First-principles data

1. monoclinic Ca₂Ga₃Al in Cm: BEEF-vdW atomic volume 22.1 Å³ per atom